Computed values

Formula, Space group, Case, Method, Remark, Surface energy [J/m2], measured
HfMoN2, P-6m2, "(11-20) surface, 5.4 Å film", DFT-PBE, doubtful: it includes the strain energy of another functional's geometry, 0.92, -
(0 0 1)-oriented fcc aluminum surface, -, t_film = 8.0 Å, DFT-PBEsol, doubtful: it includes the strain energy of another functional's geometry, 1.09, Al (Fm-3m): mean surface energy 0.98 J/m² (crystal-vapor)
(1 0 0)-oriented Ga2Al3Sb5 surface, Imm2, t_film = 6.5 Å, DFT-r2SCAN, -, 0.65, -
(0 0 1)-oriented Hf3C2N surface, Immm, t_film = 9.7 Å, DFT-PBEsol, -, 4.32, -